At the r2SCAN+rVV10 level, initially unpassivated copper (100) surface with nitrogen adsorbed to an areal density of 7.9 atoms/nm² (A = 1.01 nm² per surface cell) (remark: from a provisional projection) shows a mean N-Cu ICOHP for added N bonded to 4 Cu of -3.46 eV and a mean ICOBI per N–Cu bond, added N with 4 Cu neighbours of 0.41.